First-principles data

MACE-MPA-0 (machine-learned potential) run on Au1 Mg1 P1 (P3m1, No. 156) finished: bulk modulus K = 71 GPa